PBEsol on HSE06 geometries run on cassiterite (tin dioxide), Tc dopant on a Sn site (Tc_Sn), charge +1, spin 1, about C2h symmetry, nucleus: Sn with 6 O at 2.06 to 2.10 Å, 3.73 Å from the atom with the most spin, mean of 2 alike (remark: the isotropic part lacks core polarization) finished: ¹¹⁹Sn isotropic hyperfine parameter = -40.7 MHz, anisotropic ¹¹⁹Sn hyperfine coupling constant b (A∥ = a + 2b) = -1.98 MHz